Crystal	Case	Theory	Remark	log10(uptake rate on H-terminated Ge / uptake rate on HfO$_2$) at 250 °C (lower bound)	log10(uptake rate on H-terminated Ge / uptake rate on HfO$_2$) at 400 °C (lower bound)	Upper bound of log₁₀ of the uptake rate on hydrogen-terminated germanium relative to HfO$_2$ at 250 °C	Upper bound of log₁₀ of the uptake rate on hydrogen-terminated germanium relative to HfO$_2$ at 400 °C
(2×1)-reconstructed Ge(100) with each dimer atom capped by a single H compared with amorphous HfO$_2$ bearing 6.7 OH/nm²	initial uptake of MoO2Cl2 with no inhibitor, p$_{precursor}$ = 10 Pa	transition-state theory on HSE06-D3(BJ)//r2SCAN+rVV10 (no better than guessing on published processes)	r2SCAN+rVV10 missed its lab check on sticking probabilities; first steps on ideal surfaces, not a film's selectivity; one patch of a glass that a learned potential made; the limits are for a further step that takes 1 s or no time; this approach missed its lab check on selectivity	-8.0	-7.0	-6.3	-5.8